Simulation summary

formula, case, method, remark, initial-state Zn 1s core-level shift (CLS) from the mean Zn binding energy in the defect-free film [eV], change in the atom's initial-state Zn 1s binding energy on introducing the defect [eV]
am-InGaZnO4, "Zn atom (bonded to 4 O; 3.90 Å from the defect) at an O vacancy (charge +2; the missing O was bonded to 1 In and 2 Zn; nearest metals Zn at 2.0 Å, In at 2.2 Å, Zn at 2.4 Å, Ga at 2.7 Å and Ga at 2.7 Å)", r2SCAN, "not checked against measurements; a learned potential made the glass; without the cell's charged background, about 0.2 eV higher per unit of positive charge; with the core hole its sign may differ", 0.03, -0.03
amorphous In-Zn oxide (In:Zn = 1:5), "Zn atom (bonded to 4 O; 3.78 Å from the defect) at an O vacancy (charge 0; the missing O was bonded to 2 In and 2 Zn; nearest metals In at 1.7 Å, Zn at 1.9 Å, Zn at 2.1 Å, In at 2.9 Å and Zn at 3.2 Å)", r2SCAN, not checked against measurements; a learned potential made the glass; it may ionize in a larger cell; with the core hole its sign may differ, 0.07, -0.11
amorphous phase of In-Ga-Zn-O with 1:3:6 cation stoichiometry, "Zn atom (with a share of the trapped electrons; neighbours O at 1.96, 2.07 and 2.26 Å; nearest metal Zn at 2.45 Å; 1.64 Å from the defect) at an O vacancy (charge 0; the missing O was bonded to 4 Zn; nearest metals Zn at 1.6 Å, Zn at 1.8 Å, Zn at 1.8 Å, Zn at 2.9 Å and Zn at 3.1 Å)", r2SCAN, not checked against measurements; a learned potential made the glass; with the core hole its sign may differ, 1.05, 0.60
amorphous phase of In-Ga-Zn-O with 2:1:3 cation stoichiometry, "Zn atom (neighbours O at 2.01, 2.01, 2.04, 2.11 and 2.16 Å; nearest metal Zn at 2.92 Å; 2.62 Å from the defect) at interstitial H (charge +1; as a hydroxyl; nearest metals Zn at 2.3 Å, Zn at 2.5 Å, Zn at 2.5 Å, Zn at 2.6 Å and Ga at 2.8 Å)", r2SCAN, "not checked against measurements; a learned potential made the glass; without the cell's charged background, about 0.2 eV higher per unit of positive charge; with the core hole its sign may differ", -0.23, 0.35
non-crystalline Ga-Zn oxide of metal composition Ga:Zn = 1:5, "Zn atom (neighbours O at 1.97, 2.01 and 2.07 Å; H at 1.62 Å; nearest metal Zn at 2.82 Å; 1.62 Å from the defect) at interstitial H (charge -1; as H on metal; nearest metals Zn at 1.6 Å, Zn at 1.7 Å, Zn at 2.5 Å, Zn at 3.0 Å and Ga at 3.0 Å)", r2SCAN, "not checked against measurements; a learned potential made the glass; usually not the lowest form at this charge; includes a lasting rearrangement of the glass; without the cell's charged background, about 0.2 eV higher per unit of positive charge; with the core hole its sign may differ", 0.30, 0.29
amorphous phase of In-Ga-Zn-O with 1:1:2 cation stoichiometry, "Zn atom (with a share of the trapped electrons; neighbours O at 1.95, 2.00 and 2.13 Å; nearest metal Zn at 2.49 Å; 1.78 Å from the defect) at an O vacancy (charge 0; the missing O was bonded to 1 In, 1 Ga and 2 Zn; nearest metals Zn at 1.8 Å, In at 1.9 Å, Zn at 1.9 Å, Ga at 2.5 Å and Zn at 3.4 Å)", r2SCAN, not checked against measurements; a learned potential made the glass; with the core hole its sign may differ, 0.95, 0.87
amorphous Ga-Zn oxide (Ga:Zn = 1:2), "Zn atom (bonded to 3 O and 1 H; to 4 O without the defect; 1.67 Å from the defect) at an O vacancy holding two H (charge +2; as one H on metal and a hydroxyl; the missing O was bonded to 1 Ga and 3 Zn; nearest metals Zn at 1.7 Å, Zn at 2.0 Å, Zn at 2.9 Å, Ga at 3.0 Å and Zn at 3.1 Å)", r2SCAN, "not checked against measurements; a learned potential made the glass; includes a lasting rearrangement of the glass; without the cell's charged background, about 0.2 eV higher per unit of positive charge; with the core hole its sign may differ", 0.74, 0.50
non-crystalline Ga-Zn oxide of metal composition Ga:Zn = 2:1, "Zn atom (bonded to 5 O; to 4 O without the defect; 2.69 Å from the defect) at an O vacancy holding one H (charge -1; as H on metal; the missing O was bonded to 3 Ga; nearest metals Ga at 1.5 Å, Ga at 2.0 Å, Zn at 2.7 Å, Ga at 2.8 Å and Zn at 3.4 Å)", r2SCAN, "not checked against measurements; a learned potential made the glass; metals trap two of the electrons; without the cell's charged background, about 0.2 eV higher per unit of positive charge; with the core hole its sign may differ", 0.11, -0.28